DFT results

* GaBr2 (gallium(II) bromide) in Cm, #8: rev-vdW-DF2 calculated E_g 2.79 eV